compound; space group; measured; theory; remark; result
Ag3CrO4Cl; P4/nmm; -; hybrid DFT (HSE06); -; theoretical lowest direct bandgap 2.48 eV
CsAgBr2; Cmcm; -; hybrid DFT (HSE06); -; theoretical lowest direct bandgap 3.78 eV
tripotassium hexahydridoaluminate; P21/c; -; DFT (r2SCAN); -; theoretical lowest direct bandgap 3.61 eV
LaTb3O6; R3; -; DFT (r2SCAN); 4f levels left out; theoretical lowest direct bandgap 4.95 eV
barium zincate; P4/mmm; -; hybrid DFT (HSE06); -; theoretical lowest direct bandgap 0.72 eV
lithium fluoroborate; P1; LiBF4 (orthorhombic): density = 1.967 g/cm³; PBE0; -; "theoretical lowest direct bandgap 11.09 eV; ρ_calc 1.85 g/cm³"
Al2Se3; P31; "Al2Se3 (wurtzite, P63mc): band gap = 3.1 eV (298 K); Al2Se3 (α): density = 3.9 g/cm³ (300 K)"; HSEsol; -; "theoretical lowest direct bandgap 2.85 eV; ρ_calc 3.97 g/cm³"
NaAlTe2; I-42d; -; hybrid DFT (HSE06); -; "theoretical lowest direct bandgap 3.13 eV; theoretical E_gap with SO coupling 2.93 eV; ρ_calc 3.72 g/cm³; energy above the lowest-energy combination of other phases -10 meV per atom"
RbAuF6; R-3; -; hybrid DFT (HSE06); -; theoretical lowest direct bandgap 4.50 eV
LiIrF4; P21/c; -; hybrid DFT (HSE06); -; theoretical lowest direct bandgap 3.32 eV
Tl2CuRhBr6; R-3; -; hybrid DFT (HSE06); -; theoretical lowest direct bandgap 1.43 eV
Pb2InO3Br; P2221; -; hybrid DFT (HSE06); -; theoretical lowest direct bandgap 2.68 eV
La2Ce2O7; Fd-3m; -; hybrid DFT (HSE06); -; theoretical lowest direct bandgap 4.01 eV
Tl4TeO5; P1; -; hybrid DFT (HSE06); -; theoretical lowest direct bandgap 1.97 eV
RbAuS; Cmcm; -; hybrid DFT (HSE06); -; theoretical lowest direct bandgap 3.13 eV
KY2CuTe4; Cmcm; -; hybrid DFT (HSE06); -; theoretical lowest direct bandgap 1.57 eV
Hg2S; P3121; -; HSE06+D3; -; "theoretical lowest direct bandgap 1.19 eV; theoretical E_gap with SO coupling 0.98 eV; ρ_calc 9.82 g/cm³; energy above the lowest-energy combination of other phases 47 meV per atom"
Ba4Cu3CrO8; P42/mmc; -; r2SCAN+U; -; theoretical lowest direct bandgap 0.83 eV
OsBe3; I4/mmm; -; hybrid DFT (HSE06); -; theoretical lowest direct bandgap 1.83 eV
NaVO2F2; I41md; -; hybrid DFT (HSE06); -; theoretical lowest direct bandgap 3.24 eV
Rb2NbF6; P-3m1; -; DFT (PBE); -; theoretical lowest direct bandgap 0.38 eV
vanadium triiodide; Fddd; -; r2SCAN+rVV10; -; theoretical lowest direct bandgap 0.43 eV
CsXeF2(BF4); P3m1; -; r2SCANh; -; "theoretical lowest direct bandgap 5.35 eV; ρ_calc 2.34 g/cm³; energy above the lowest-energy combination of other phases 73 meV per atom"
AgBa2InTe4; I-42m; -; hybrid DFT (HSE06); -; theoretical lowest direct bandgap 1.90 eV